Computed values

HSE06-D3(BJ)//r2SCAN+rVV10 predicts that bis(diethylamino)silane adsorbed on a full inhibitor layer of (dimethylamino)trimethylsilane (bound by SiMe3(NMe2) + H* → SiC3H9* + C2H7N; 2.8 per nm²), less one molecule per cell, on amorphous SiO2 with 4.1 OH per nm² (1.45 nm² cell) (remark: not checked against measurements; one patch of a glass that a learned potential made; the slab has a lower form) has a molecular adsorption energy (negative if bound) of -0.75 eV.